Q: What does DFT (r2SCAN) give for interstitial Fe (Feᵢ) in sphalerite (ZnS) (remark: a lower state may be missing)?
A: The no. of unpaired e⁻ (charge +3) is 5, the no. of unpaired e⁻ (charge +2) is 4, the no. of unpaired e⁻ (charge +1) is 3, the no. of unpaired e⁻ (charge 0) is 2, the Fe local moment for q = +3 (PAW sphere) is 3.58 μB and the Fe local moment for q = +2 (PAW sphere) is 3.28 μB.

Task: estimate the DFT (r2SCAN) result for interstitial Cr (Crᵢ) in trigonal YOF (remark: a lower state may be missing).
Answer: no. of unpaired e⁻ (charge -1) 3, Cr local moment for q = +5 (PAW sphere) 0.98 μB, Cr local moment for q = +4 (PAW sphere) 1.81 μB, Cr local moment for q = +3 (PAW sphere) 2.58 μB, Cr local moment for q = +2 (PAW sphere) 3.36 μB and Cr local moment for q = +1 (PAW sphere) 0.92 μB